First-principles data

At the r2SCAN ΔSCF level, Cl on S's site next to Ti on Mo's site in 2H-MoS2 in P63/mmc (2H polytype, at the measured lattice, charge -1, atom: Cl with 1 Ti at 2.47 Å, 2 Mo at 2.47 Å and 2 S at 3.12 to 3.18 Å, part of the defect) (remark: such values missed their lab check, which had only other elements) shows a Cl 2p core-level binding energy shift relative to substitutional Cl on the S site in charge state +1 of -1.13 eV, an initial-state contribution to the Cl 2p core-level shift relative to substitutional Cl on the S site in charge state +1 of -1.24 eV and a core-hole screening contribution to the Cl 2p binding-energy shift with respect to substitutional Cl_S with charge +1 of 0.11 eV.